Simulation summary

Task: estimate the RPBE//rev-vdW-DF2 result for CH3CH2I* → C2H5* + I* on Ru(0001) precovered with 4.9 × 10¹⁴ C2H5 cm⁻² (periodic surface cell of 1.02 square nanometres) (remark: the layer has a lower arrangement that the search missed; the program warned about an electronic state; the search may have missed a lower arrangement of the layer).
Answer: reverse activation energy relative to the separately adsorbed products 1.61 eV and ΔE_TS relative to the clean surface (gas-phase reference for both) 1.42 eV

Q: What does PBEsol on HSE06 geometries give for a complex of a Mg dopant on a Si site and a Mg dopant on a Si site (Mg_Si–Mg_Si) in alpha-quartz silicon(IV) oxide (charge -1, spin 1/2, about C1 symmetry, nucleus: Si with 4 O at 1.60 to 1.70 Å, 2.63 Å from the atom with the most spin)?
A: The spin-up minus spin-down electron count in the atom's Voronoi cell is 0.005 electrons.

Q: What does transition-state theory on r2SCAN+rVV10 give for the reaction H2 → H* + H* (dissociative adsorption) on bare rutile TiO2(110) (1.15 nm² cell) (remark: this method missed its lab check on barriers; sensitive to the slab's thickness)?
A: The log10 of the reaction rate per free site in s⁻¹ from the gas at 1 Torr and 100 °C is -5.1, the log10 of the reaction rate per free site in s⁻¹ from the gas at 1 Torr and 200 °C is -3.3, the log10 of the reaction rate per free site in s⁻¹ from the gas at 1 Torr and 300 °C is -2.1 and the log10 of the reaction rate per free site in s⁻¹ from the gas at 1 Torr and 400 °C is -1.3.

Task: estimate the B3LYP-D4/C-PCM result for the intermediate in the aqueous cleavage of the Si-O bond of Si(OH)3-OC(O)CH3 (a cluster model of deposited SiO2) by HF2⁻ (3 further explicit waters, etchant at 1 mol/L, associative path; at this point: adduct).
Answer: Si–O_LG distance (LG: leaving group) 1.898 Å, Si–F bond distance (new bond) 1.694 Å and angle of the new bond relative to the bond to the leaving group 176 deg

Q: What does ωB97M-V/SMD//B3LYP-D4 give for transition state 3 of Si-N scission in the silicon nitride model cluster SiF3-NHSiH3 by F⁻ in water (2 further explicit waters, etchant at 1 mol/L, associative path; at this point: 2 H transfers)?
A: The Wiberg bond index (WBI) for the Si-N bond to the departing group is 0.52, the charge of the central Si in Knizia's intrinsic atomic orbital scheme is 1.96 e and the IAO charge on the leaving N is -1.06 e.

Task: estimate the r2SCAN ΔSCF on r2SCAN+rVV10 geometries result for a surface Ge atom (bonded to 3 Ge, and to Si of the adsorbate; 1.6 Å below the adsorbate-free surface's top heavy atom) beside reacted Si2H6 (split into H3OSi (with OH from the slab, on Ge) and H4Si (with no bond to the surface)) on Ge(100)(2×1) with 0.5 ML OH and 0.5 ML H paired on each dimer, with OH confined to one side of the row (areal coverage of 0.78 per square nanometer) (remark: its lab check passed, but had no case like this; a 3p hole stands in for the 3d one; other products may be lower).
Answer: Ge 3d5/2 core ionization energy (relative to the vacuum level of the surface with no adsorbate, calibrated using one experimental peak) 33.79 eV, Ge 3d5/2 chemical shift referenced to the substrate's own Ge 3d5/2 line -0.06 eV, initial-state part of BE(Ge 3d5/2) − BE(substrate Ge 3d5/2) -0.16 eV and ΔBE_final(Ge 3d5/2) vs. substrate peak 0.10 eV

Q: What does PBEsol ΔSCF on r2SCAN+rVV10 geometries give for a surface Ir atom (bonded to 9 Ir, and to C of the adsorbate; level with the adsorbate-free surface's top heavy atom; one of 4 alike) beside the adsorbed product of the step CCTBA → CO* + C11H10Co2O5* (CCTBA dissociates at its Co-C bond) on clean Ir(111) (areal coverage of 0.98 per square nanometer) (remark: its lab check passed, but had no case like this; the product may have lower forms)?
A: The BE(Ir 4f7/2) relative to the Fermi edge with single-line experimental calibration is 60.45 eV and the Ir 4f7/2 chemical shift referenced to the substrate's own Ir 4f7/2 line is -0.36 eV.

Task: estimate the HSE06 on r2SCAN geometries result for an In atom (bonded to 6 O at 2.07 to 2.30 Å) in InGaZnO4 quenched into the amorphous state at 3 K ps⁻¹ (no defects, quench #6) (remark: such values missed their lab check, which had only other elements; a learned potential made the glass).
Answer: C_Q (e²qQ/h) of ¹¹⁵In 250 MHz

Q: What does DD-PBE0 on HSE06 geometries give for a complex of a missing Ga atom and a Si dopant on a Ga site (v_Ga–Si_Ga) in gallium monophosphide (GaP) (charge 0, spin 1, about Cs symmetry, nucleus: P with 4 Ga at 2.36 to 2.38 Å, 3.84 Å from the atom with the most spin, mean of 2 alike)?
A: The spin-up minus spin-down electron count in the atom's Voronoi cell is 0.045 electrons.

Task: estimate the PBEsol on rescaled r2SCAN geometries result for an interstitial S atom (S_i) in AlTiN2 (space group I4_1/amd, No. 141) (non-ground-state site, S occupying an N site and displacing that N, CN 3 Al / 3 Ti / 3 N, host N off lattice sites, d = 0.07 Å to nearest ideal N site) (remark: not checked against measurements; the small cell strains the interstitial, raising its energy).
Answer: E − E_min(r2SCAN), E_min at the site with S next to 3 Al, 3 Ti, 2 N and host N displaced off the lattice sites, without ZPE 0.08 eV

Task: estimate the RPBE result for a 2-atom Mg cluster on bare tetragonal W2N(001), of the β-Mo2N type (lowest form found, unreacted with the surface) (remark: the same calculation in r2SCAN+rVV10 missed its lab check; the surface is metastable, as it has a lower form).
Answer: energy gain per atom on clustering of isolated adatoms (positive if clustering is favourable) 0.12 eV, single-atom removal energy, referenced to an isolated adatom on the surface 0.25 eV, formation energy per metal atom (reference: bulk metal) -0.22 eV and average binding energy per atom of the supported cluster, free-atom reference (positive = bound) 1.56 eV

Task: estimate the HSE06 ΔSCF on r2SCAN+rVV10 geometries result for a surface O atom (bonded to 2 Hf, and to Al of the adsorbate; 0.7 Å below the adsorbate-free surface's top heavy atom) beside the adsorbed product of the step O-AlMe(OiPr)* + H2O → O-Al(OH)(OiPr)* + CH4 (earlier: AlMe2(OiPr) monomer binds at O-H and loses Me as CH4) on hydroxylated (-111) face of monoclinic-phase HfO2 bearing 2.3 terminal and 2.3 bridging OH groups per square nanometer (areal coverage of 0.76 per square nanometer) (remark: its lab check passed, but had no case like this; the product may have lower forms).
Answer: O 1s core ionization energy (relative to the vacuum level of the surface with no adsorbate, calibrated using one experimental peak) 535.25 eV and O 1s chemical shift referenced to the substrate's own O 1s line 0.06 eV